an uncharged 180° domain wall in an SnS-type monolayer of Ge2SSe (Ge and S above, Ge and Se below), started on a row with an upper metal, two walls per 10 cells
functional: LDA
remark: not checked against measurements; the wall may be at a saddle, and functionals differ widely
DW energy E_DW (negative if the striped state is preferred): 46.54 meV/Å
domain wall thickness from the maximum gradient between adjacent rows: 8.8 Å
polar displacement ratio u_max/u_0 (peak between walls over uniform layer): 0.96